Simulation summary

r2SCAN+rVV10 gives a Ga atom (bonded to 3 C, and to Ge of the surface) of intact adsorbed GaMe3 on bare Ge(100), with buckled dimers (p(2×2)) (coverage 0.78 per nm²) (remark: at best metastable, as a reacted form is lower) a distance from Ga to its nearest bonded C neighbour of 1.97 Å, a d_max(Ga–C) of 1.99 Å, a d(Ga–Ge_surf) of 2.67 Å and a height relative to the topmost heavy atom of the surface before adsorption of 2.1 Å.